{"compound": "tetragonal Pt2Mg9Ba", "space_group": "I41/amd, #141", "system": "(101) slab", "method": "r²SCAN", "adsorption energy of whole H2S in r2SCAN [eV]": -0.35}
{"compound": "orthorhombic AlGa3SbAs3", "space_group": "Pmm2, #25", "system": "(001) slab", "method": "r²SCAN", "surface energy [J/m²]": 0.9}